We ran transition-state theory on r2SCAN+rVV10 on an individual Pt atom on the (100) surface of Ir (remark: this method missed its lab check on barriers) and found that its rate per path of hopping in the easiest direction (25 °C) is 4e-06 s⁻¹, its rate per path of hopping in the easiest direction (100 °C) is 0.015 s⁻¹, its rate per path of hopping in the easiest direction (250 °C) is 170 s⁻¹ and its rate per path of hopping in the easiest direction (400 °C) is 30000 s⁻¹.

We ran transition-state theory on r2SCAN+rVV10 on Pt/Cu(111) (single adatom, 1.5% biaxial compression) (remark: not checked against measurements; only a scale, as the barrier is under 3 kT) and found that its rate per path of hopping in the easiest direction (25 °C) is 3.6e+11 s⁻¹, its rate per path of hopping in the easiest direction (100 °C) is 5.1e+11 s⁻¹, its rate per path of hopping in the easiest direction (250 °C) is 7.3e+11 s⁻¹ and its rate per path of hopping in the easiest direction (400 °C) is 9e+11 s⁻¹.

We ran transition-state theory on r2SCAN+rVV10 on a single S adatom on Al(100) (remark: this method missed its lab check on barriers) and found that its rate per path of hopping in the easiest direction (25 °C) is 5.8e+09 s⁻¹, its rate per path of hopping in the easiest direction (100 °C) is 2.1e+10 s⁻¹ and its rate per path of hopping in the easiest direction (250 °C) is 9.5e+10 s⁻¹.

We ran transition-state theory on PBEsol with r2SCAN+rVV10's prefactor on a single V adatom on monolayer WS2 (remark: the same calculation in r2SCAN+rVV10 missed its lab check on barriers; a closer site of lower spin may have been missed) and found that its rate per path of hopping in the easiest direction (25 °C) is 0.68 s⁻¹, its rate per path of hopping in the easiest direction (100 °C) is 300 s⁻¹, its rate per path of hopping in the easiest direction (250 °C) is 320000 s⁻¹ and its rate per path of hopping in the easiest direction (400 °C) is 1.5e+07 s⁻¹.